Calculations on Na2RuO3 (C2/c) with DFT-r2SCAN yield a ΔEf of -1.55 eV per atom.